Calculated properties

Task: estimate the DFT-r2SCAN result for rhombohedral TiTaN3 (R3c).
Answer: ε_elec from r2SCAN 13.30

Q: What does DFT-PBEsol give for orthorhombic Ca2TiO4 (Pbca)?
A: The theoretical energy band gap is 2.39 eV.

Task: estimate the r2SCAN+rVV10 result for rhombohedral CaNH (calcium imide) (R3m).
Answer: ρ 2.75 g/cm3, decomposition energy (negative if stable) 35 meV atom⁻¹ and atomisation energy per atom 4.06 eV per atom

Q: What does r2SCAN+rVV10, an upper bound give for Ag2ZnSnO4 (Pna21)?
A: The ferroelectric double-well depth is -29.1 meV atom⁻¹.